Computed values

According to PBE0-D3(BJ)//ωB97X-D3(BJ), the post-reactive complex for GaF3 + BBr3 → GaBrF2 + BBr2F (ligand exchange, gas phase) (singlet) (remark: not checked against measurements) has an enthalpy at 298 K relative to the separated reactants of -132.9 kJ/mol. At the r2SCAN + harmonic transition-state theory on rescaled RPBE geometries and vibrations level, P diffusing interstitially in cobalt (Co) (Fm-3m, cubic) (ferromagnetic) (remark: not checked against measurements; this functional tends to overestimate metals' moments; most of the impurity would be trapped at vacancies, so a measured diffusivity would be lower) shows a log10 of the diffusivity in m²/s (100 °C) of -17.8, a log10 of the diffusivity in m²/s (400 °C) of -12.8, a log10 of the diffusivity in m²/s (800 °C) of -10.4, an activation energy of diffusion (Arrhenius slope at 400 °C) of 0.85 eV and a log10 of the diffusion prefactor D0 in m²/s (400 °C) of -6.4. According to r2SCAN+rVV10, a slab model of the orthorhombic Pca21 HfO2 (001) surface (free-standing, 6 cation layers) (polar axis c, with 1 H2O taken up on each face per 26 Å² cell, faces named by its polarization as cut) (remark: not checked against measurements; the film left that phase as it relaxed, and what it became depends on the search) has an excess stress per face along the cell's 5.01 Å edge (positive if tensile) of -3.47 N/m, an excess stress per face perpendicular to the cell's 5.01 Å edge (positive if tensile) of 3.21 N/m and a magnitude of the shear excess stress per face along the cell's 5.01 Å edge of 0.98 N/m. At the rev-vdW-DF2 level, the band of the bend of CH bonded to two C (mixed with the C-C stretch of CH bonded to two C; the highest in wavenumber of 7 such; one mode per cell) at the reacting site after the step Si-H* + CoCp2 → Si-C5H5* + CoH(C5H5) on Si(100)-(2×1) with the dangling bond of each dimer atom saturated by H (1.2 nm² cell) (remark: not checked against measurements; the product may have lower forms) shows an infrared intensity (per cell, field normal to the surface) of 0.1 km/mol. At the HSE06 on r2SCAN geometries level, an O atom (bonded to 3 In and 1 Ga at 1.97 to 2.32 Å) in amorphous oxide of In and Ga in the atomic ratio 2:1 (defect-free, quenched sample 5) (remark: such values missed their lab check; a learned potential made the glass) shows a quadrupole coupling C_Q of ¹⁷O of 1.76 MHz. According to r2SCAN+rVV10//rev-vdW-DF2, the reaction CH2C(C)C(CH3)CO* + O* → CHC(C)C(CH3)CO* + OH* on Ru(10-15) (remark: the same calculation in rev-vdW-DF2 missed its lab check; the barrier may be far too high, as the path may not begin at the reactant's lowest pose) has an activation barrier from the separately adsorbed reactants of 2.04 eV. According to r2SCAN, an O atom (bonded to 4 Zn; 3.01 Å from the defect) at interstitial H (charge -1; as H on metal; nearest metals Zn at 1.6 Å, Zn at 1.7 Å, Zn at 2.9 Å, Zn at 3.2 Å and Zn at 3.2 Å) in amorphous oxide of In and Zn in the atomic ratio 1:5 (remark: such values missed their lab check; a learned potential made the glass; usually not the lowest form at this charge; includes a lasting rearrangement of the glass) has a quadrupole coupling C_Q of ¹⁷O of 1.52 MHz and a field-gradient asymmetry η of 0.86. According to r2SCAN, gallium antimonide (GaSb) (F-43m, cubic) (in tension along [110], other stresses relaxed) has a strain energy (at 25% tensile strain) of 276.0 meV/atom and a strain energy (at 27.5% tensile strain) of 310.9 meV/atom.